Task: estimate the RPBE on rescaled r2SCAN geometries result for a free-standing 0.64 nm thick (0001) film of Ru [P6₃/mmc] (3 atomic layers thick, top surface covered by an ordered oxygen overlayer at 7.9 atoms nm⁻²) (remark: not checked against measurements).
Answer: oxygen adsorption energy ΔE_ads per adatom (referenced to ½ O₂, negative if favorable, without zero-point correction) -2.24 eV

Task: estimate the r2SCAN ΔSCF on r2SCAN+rVV10 geometries result for a surface Si atom (bonded to H and 2 Si, and to Mo of the adsorbate; 1.5 Å below the adsorbate-free surface's top heavy atom) beside reacted MoO2Cl2 (inserted into a surface Si-Si bond) on Si(100)-(2×1):H,OH with one of each on every dimer and all OH along the same edge of the row (coverage = 0.85/nm2) (remark: its lab check passed, but had no case like this; other products may be lower).
Answer: silicon 2p3/2 ionisation energy referred to the adsorbate-free surface's vacuum level after calibration against a single measured line 103.73 eV, Si 2p3/2 binding energy shift relative to the substrate peak 0.16 eV, ΔBE_initial(Si 2p3/2) vs. substrate peak 0.06 eV and relaxation contribution to the Si 2p3/2 chemical shift with respect to the substrate peak 0.10 eV